Computed values

With LAK on r²SCAN geometries, we obtain for an In atom (bonded to 5 O; 3.95 Å from the defect) at an O vacancy (charge +2; the missing O was bonded to 2 In and 2 Zn; nearest metals Zn at 2.3 Å, In at 2.5 Å, Zn at 3.1 Å, Ga at 3.3 Å and In at 3.3 Å) in reduced-density amorphous InGaZnO4 (ρ = 5.24 g cm⁻³) (remark: such values missed their lab check, which had only other elements; a learned potential made the glass; the sign means little, as η is near 1) a quadrupole coupling C_Q of ¹¹⁵In of 219 MHz. Calculations on a Cd substitutional on Si in low quartz (silica) (most stable geometry for each charge state) with hybrid DFT (HSE06) (remark: not checked against measurements) yield a relaxation volume (charge -1, Fermi level at the valence band top) of 27.2 Å³ and a relaxation volume (charge -1, Fermi level at the conduction band bottom) of 10.3 Å³. Calculations on the reaction F* + SiMe3(NMe2) → NMe2* + SiMe3F (SiMe3(NMe2) = (dimethylamino)trimethylsilane) on HfO2 (amorphous, 6.7 surface F per nm²) (surface cell area 1.19 nm², p = 10 Pa) with transition-state theory on optB88-vdW//r²SCAN+rVV10 (remark: not checked against measurements; one patch of a glass that a learned potential made; the slab has a lower form) yield a log10 of the rate constant of desorption of the gaseous product in s⁻¹ (250 °C) of 13.0. Calculations on the band of the Sb-H stretch of SbH2 bonded to Si (the lower in wavenumber of 2 such; one mode per cell) at the reacting site after the step SbH3(g) → SbH2* + H* (at the two atoms of one dimer (bare Si and bare Si)) on (2×1) reconstruction of clean Si(001) (supercell cross-section 2.4 nm²) with DFT (PBEsol) (remark: not checked against measurements; the product may have lower forms) yield an infrared intensity (per cell, field normal to the surface) of 2.5 km/mol. Calculations on the SiCl2(CH3)2/Ru(0001) adsorption system with rev-vdW-DF2 (remark: this method missed its lab check) yield an adsorption energy (negative if bound) of -0.71 eV and a formation energy (against CH4(g), SiH4(g), HCl(g) and H2(g)) of -2.14 eV. With PBE0-D3(BJ)/SMD//B3LYP-D4, we obtain for the aqueous cleavage of the Si-O bond of Si(OH)2-O in the ring Si(OH)2O(Si(OH)2O)2 (a cluster model of strained SiO2) by F⁻ (extra explicit waters: 3, etchant: 1 M, mechanism: associative) (remark: this method missed its lab check; the change with temperature is unreliable) a log10 of the Eyring rate per bond in s⁻¹ (80 °C, 1 mol/L of etchant) of 3.9. Calculations on a Zn interstitial in alpha-alumina (space group R-3c, no. 167) (using elemental reference phases for the atomic chemical potentials) with rev-vdW-DF2 with HSE06 band edges (remark: a lower state may be missing; not checked against measurements) yield a formation energy with Fermi level in mid gap of 5.55 eV and a most stable charge with Fermi level in mid gap of 2 e. Calculations on Ir3Si4 (iridium silicide) (space group Pnma, no. 62) with rev-vdW-DF2 yield a formation energy of -0.6 eV per atom.